First-principles data

According to r2SCAN+SOC, costibite CoSbS (Pmn21) (r2SCAN structure, axes a < b < c) (remark: its Fermi surface is small, so slight doping could change this greatly; it has a gap, or nearly one, in some functional, so may be no metal) has a product of bulk resistivity and electron mean free path for current along a, with constant mean free path of 421 ×10⁻¹⁶ Ω m², a ρ₀λ product along b (constant mean free path approximation) of 671 ×10⁻¹⁶ Ω m², a ρ₀λ product along c (constant mean free path approximation) of 571 ×10⁻¹⁶ Ω m² and a ρλ (constant λ, from direction-averaged σ) of 534 ×10⁻¹⁶ Ω m².
According to transition-state theory on HSE06-D3(BJ)//r2SCAN+rVV10, the reaction O-H* + TiCl4 → O-TiCl3* + HCl (first ligand exchange) on hydroxylated wurtzite ZnO(10-10), with 3.0 terminal OH, 3.0 bridging OH and 3.0 H2O per nm² (1.34 nm² surface cell) (remark: r2SCAN+rVV10 missed its lab check on barriers; a lower path may exist; other bonds change too) has a common logarithm of the rate constant in s⁻¹ for the adsorbed reactant to cross the barrier at 100 °C of 2.0, a common logarithm of the rate constant in s⁻¹ for the adsorbed reactant to cross the barrier at 200 °C of 4.3, a common logarithm of the rate constant in s⁻¹ for the adsorbed reactant to cross the barrier at 300 °C of 5.9 and a common logarithm of the rate constant in s⁻¹ for the adsorbed reactant to cross the barrier at 400 °C of 6.9.
According to scalar-relativistic r2SCAN, a single gas-phase pair of neutral Cu and La atoms (spin-polarized (unrestricted), lowest state found) has a ⟨S²⟩ at 0.7 Å of 2.01, a ⟨S²⟩ at 0.8 Å of 2.08, a ⟨S²⟩ at 0.9 Å of 2.04, a ⟨S²⟩ at 1 Å of 2.03, a ⟨S²⟩ at 1.1 Å of 2.03 and a ⟨S²⟩ at 1.2 Å of 2.03.
At the HSE06 (partly with r2SCAN force constants) + T-matrix and Boltzmann transport level, lanthanum at the aluminum position (LaAl) in sapphire (Al2O3) (1×10²⁰ cm⁻³ neutral defects, La displaced from the lattice site after relaxation) (remark: the same calculation in r2SCAN missed its lab check) shows an average phonon-defect scattering rate at 2 THz due to force-constant changes only of 0.61 ns⁻¹, an average phonon-defect scattering rate at 3 THz due to force-constant changes only of 3.3 ns⁻¹, an average phonon-defect scattering rate at 4 THz due to force-constant changes only of 12 ns⁻¹, an average phonon-defect scattering rate at 6 THz due to force-constant changes only of 120 ns⁻¹, an average phonon-defect scattering rate at 8 THz due to force-constant changes only of 180 ns⁻¹ and an average phonon-defect scattering rate at 12 THz due to force-constant changes only of 220 ns⁻¹.
According to transition-state theory on r2SCAN+rVV10, bis(ethylcyclopentadienyl)ruthenium adsorbed on a full inhibitor layer of acetic acid (bound by AcOH → C2H3O2* + ½ H2; 5.6 per nm²), less one molecule per cell, on pristine TiN(100) (1.78 nm² supercell) (remark: not checked against measurements; its electronic state is in doubt; with estimated vibrations) has an activation energy of non-dissociative desorption at 250 °C (Arrhenius) of 1.23 eV, a log10 of the attempt frequency for molecular desorption in s⁻¹ at 250 °C of 18.2, a log10 of the first-order rate constant for molecular desorption in s⁻¹ at 150 °C of 3.6, a log10 of the first-order rate constant for molecular desorption in s⁻¹ at 250 °C of 6.4 and a log10 of the first-order rate constant for molecular desorption in s⁻¹ at 350 °C of 8.3.
According to hybrid DFT (HSE06), Ga on C's site in C (Fd-3m) (in its lowest form at each charge) has a lowest principal elastic dipole moment at charge 0 (positive sign: defect expands the lattice) of 25.0 eV, an intermediate principal elastic dipole component, charge 0 (sign convention: positive = expansive) of 34.6 eV and a largest principal value of the elastic dipole tensor in charge state 0 (positive for lattice expansion) of 34.6 eV.
At the optB86b-vdW on r2SCAN geometries level, ruthenium diffusion via vacancies in C2SiTi3 (P6_3/mmc) (Si-site substitutional–vacancy pair, vacancy also on the Si site) (remark: the same calculation in r2SCAN missed its lab check; a lower path may be missing; diffusion in real samples may be far faster) shows a diffusion activation energy at the equilibrium vacancy concentration, bulk Si reference of 3.00 eV.
At the r2SCAN+rVV10//rev-vdW-DF2 level, the dissociation step *CHCHCHCHCHCHCHC → *CHCHCHCH + *CHCHCHC on the Al-terminated (001) facet of theta-phase CuAl2 (remark: not checked against measurements) shows a reaction energy with each species adsorbed separately of 0.35 eV.
At the r2SCAN+rVV10//rev-vdW-DF2 level, the reaction CH3OH* → CH3O* + H* on Si-terminated NbSi2(10-12) (remark: not checked against measurements) shows a reaction energy with each species adsorbed separately of -1.43 eV.
According to r2SCAN-D4//ωB97X-D3(BJ), the gas-phase ion-pair formation e⁻ + SnCl3(NMe2) → SnCl3⁻ + NMe2⁺ + e⁻ (remark: not checked against measurements; a ground state's spin is unsure; the ion is taken intact, though it has a lower isomer) has a thermodynamic energy threshold E_thr at 0 K of 6.81 eV.
According to r2SCAN+rVV10, a surface Rh atom (bonded to 9 Rh, and to Cl and Nb of the adsorbate; 0.2 Å above the adsorbate-free surface's top heavy atom; one of 2 alike) beside intact adsorbed NbCl5 on bare Rh(111) (coverage 1.01 per nm²) (remark: at best metastable, as a reacted form is lower) has a minimum bond distance r_min(Rh–Rh) of 2.65 angstrom, a Rh-Rh bond length (max) of 2.81 angstrom, a surface–adsorbate Rh–Cl bond length of 2.38 angstrom and a surface–adsorbate Rh–Nb bond length of 2.81 angstrom.
At the LAK on r2SCAN geometries level, an O atom (bonded to 3 Ga; 3.14 Å from the defect) at an O vacancy holding one H (charge -1; as H on metal; the missing O was bonded to 3 Ga; nearest metals Ga at 2.1 Å, Ga at 2.2 Å, Ga at 2.3 Å, Ga at 3.1 Å and Ga at 3.7 Å) in amorphous ternary oxide containing indium and gallium in a mole ratio of 1 to 5 (remark: such values missed their lab check; a learned potential made the glass; metals trap two of the electrons, and in HSE06 such forms are almost never as stable as charge +1; includes a lasting rearrangement of the glass) shows a NQCC C_Q for ¹⁷O of 4.27 MHz.
At the one-shot HSE06 on r2SCAN+rVV10 orbitals and geometries level, a free-standing (111) film of 5 cation layers cut from monoclinic (P21/c) Hf0.5Zr0.5O2 (Hf and Zr in alternate planes, with 3 NH3 taken up on each face per 49 Å² cell) (remark: not checked against measurements; sensitive to the arrangement of H) shows an ionisation energy change ΔIE from the bare film (bulk band-edge reference, two-face average) of -2.49 eV.
At the r2SCAN (VASP) level, Ga-site C at the (111) ISF in GaP (F-43m) (in the q = +1 charge state) shows a net atomic charge of C from Bader analysis, site nearest the fault plane of -1.0 e, a distance from C on the site closest to the fault plane to its nearest P neighbor of 1.984 angstrom, a distance of the C atom from its nominal position when occupying the site nearest the fault plane of 0.03 angstrom, a QTAIM charge of C at a site remote from the fault of -1.0 e, a shortest nearest-neighbour distance d(C–P) at a site remote from the fault of 1.990 angstrom and an off-site shift Δr(C) at a site remote from the fault of 0.00 angstrom.
At the ωB97M-V//ωB97X-D3(BJ) level, the gas-phase dissociation RuMeF⁻ → RuMe + F⁻ (remark: not checked against measurements; a structure keeps a stray imaginary mode) shows a dissociation energy at 0 K of 3.07 eV.
According to LC-ωPBE-D3(BJ)/SMD//B3LYP-D4 with no outer waters, the aqueous equilibrium [Cu(H2O)6]²⁺ + C2H2N3⁻ ⇌ [Cu(C2H2N3)(H2O)5]⁺ + H2O (ligand, in any protonation state: 1,2,4-triazole) (remark: the same calculation in ωB97M-V/SMD missed its lab check; the method's mean absolute error on like measurements is 8.8 log units) has a log10 K_assoc at T = 25 °C of 14.8.